We ran r2SCANh on BiRhTe in P213, no. 198 and found that its theoretical bandgap energy is 0.54 eV.